First-principles data

Calculations on a surface Ti atom (bonded to 5 N, and to Xe of the adsorbate; 0.1 Å below the adsorbate-free surface's top heavy atom) beside reacted XeF2 (split into Xe (on Ti) and 2 × F (on Ti)) on bare TiN (100) substrate (adsorbed at a surface density of 0.86 × 10¹⁴ per cm²) with r²SCAN+rVV10 (remark: other products may be lower) yield a minimum bond distance r_min(Ti–N) of 2.01 Å, a largest bond length d(Ti–N) of 2.12 Å and a bond length between surface Ti and adsorbate Xe of 3.26 Å.